First-principles data

Task: estimate the TASK result for CaCu2SiSSe3 (Cm).
Answer: calculated E_g (direct) 2.501 eV